Computed values

With DFT-PBEsol, we obtain for ordered Ge$_{0.75}$Si$_{0.25}$ [I-42d] (temperature: 300) a PBEsol isotope effect P = κ$_{pure}$/κ$_{nat}$ − 1 on the lattice thermal conductivity at 300 K of 11.2 %.